DFT results

We ran DFT-HSE06 on Fe on Ga's site next to In on Ga's site in wurtzite GaN (space group P63mc) (charge +1, spin 2, about Cs symmetry, nucleus: Ga with 4 N at 1.93 to 1.96 Å, 3.22 Å from the atom with the most spin, mean of 2 alike) (remark: the isotropic part lacks core polarization) and found that its principal value of A(⁶⁹Ga) closest to zero is 9.87 MHz, its ⁶⁹Ga principal hyperfine coupling constant (second largest in magnitude) is 10.8 MHz and its ⁶⁹Ga A-tensor eigenvalue of largest magnitude is 14.6 MHz. We ran r2SCAN+rVV10 on the ligand transfer F* + HI → I* + HF, which hands I to a top Hf atom (originally bonded to 6 F) on HfF4(100) surface (1.52 nm² cell) and found that its iodine-hafnium distance in the transition-state geometry, for the bond that forms is 3.01 Å, its hydrogen-fluorine distance in the transition-state geometry, for the bond that forms is 1.32 Å, its interatomic H-I distance in the activated complex (bond cleaved by the reaction) is 1.78 Å, its interatomic F-Hf distance in the activated complex (bond cleaved by the reaction) is 2.04 Å and its lower bound on the imaginary frequency of the transition state is 483 cm⁻¹. When a surface Ru atom (bonded to 9 Ru, and to Cl of the adsorbate; 1.2 Å below the adsorbate-free surface's top heavy atom; one of 3 alike) beside the adsorbed product of the step Si2Cl6 → SiCl3* + SiCl3* (SiCl3 = trichlorosilyl) on Ru(0001), with a quarter layer of O in hcp hollows (2×2) (coverage 0.99 per nm²) is calculated with r2SCAN+rVV10 (remark: the product may have lower forms), the smallest bond length d(Ru–Ru) is 2.58 Å, the maximum bond distance r_max(Ru–Ru) is 2.74 Å and the ruthenium–chlorine bond distance to the adsorbate is 2.57 Å. We ran DD-PBE0 + transition-state theory with r2SCAN prefactors on F_O in amorphous In-Ga-Zn-O (In:Ga:Zn = 10:1:1) (mean over sites) (remark: a learned potential made the glass; not checked against measurements; a lower hop is often missed; one hop doesn't show how mobile it is) and found that its log₁₀ of the minimum-barrier F site-to-site hop rate (per s), charge +1, at 100 °C is -10.1, its log₁₀ of the minimum-barrier F site-to-site hop rate (per s), charge +1, at 250 °C is -3.4 and its log₁₀ of the minimum-barrier F site-to-site hop rate (per s), charge +1, at 400 °C is 0.3. When an In atom (bonded to 5 O; to 6 O without the defect; 2.49 Å from the defect) at an O vacancy (charge 0; the missing O was bonded to 1 In and 2 Ga; nearest metals Ga at 1.6 Å, Ga at 1.8 Å, In at 2.5 Å, Ga at 3.0 Å and Zn at 3.2 Å) in amorphous In-Ga-Zn oxide (In:Ga:Zn = 1:3:2) is calculated with HSE06 on r2SCAN geometries (remark: such values missed their lab check, which had only other elements; a learned potential made the glass), the ¹¹⁵In quadrupole coupling C_Q (eQV_zz/h) is -393 MHz. When a surface Ta atom (bonded to 10 Ta, and to 2 Cl and W of the adsorbate; 0.2 Å above the adsorbate-free surface's top heavy atom) beside reacted WCl5 (split into ClW (on Ta) and 4 × Cl (on Ta)) on Ta(110) (clean surface) (coverage 0.81 per nm²) is calculated with r2SCAN ΔSCF on r2SCAN+rVV10 geometries (remark: its lab check passed, but had no case like this; other products may be lower), the EB(Ta 4f7/2) (EF = 0, calibrated to one experimental line) is 22.49 eV, the XPS chemical shift of Ta 4f7/2 from the substrate component is 0.92 eV, the Ta 4f7/2 XPS shift due to initial-state effects, measured from the substrate's own peak is 1.00 eV and the relaxation contribution to the Ta 4f7/2 chemical shift with respect to the substrate peak is -0.08 eV. When the band of the bend of GeH bonded to Ge and two Si (2 modes per cell) at the reacting site after the step GeH4(g) → GeH3* + H* (at two bonded surface atoms (bare Ge and bare Ge)) on otherwise H-covered Si(110) (1.3 nm² cell) is calculated with r2SCAN+rVV10 (remark: not checked against measurements; the product may have lower forms), the infrared intensity I⊥ (per cell, field perpendicular to the surface plane) is 1.0 km/mol. We ran TASK on r2SCAN+rVV10 geometries on 2H-WSe2 (P63/mmc) with a substitutional Br_Se density of 6.7×10²⁰ cm⁻³ (2.08% of the Se sublattice) (bulk layered crystal, periodic array of neutral dopants, at the undoped r2SCAN+rVV10 lattice, no spin-orbit coupling) (remark: not checked against measurements) and found that its calculated intrinsic band gap of the host material is 1.395 eV.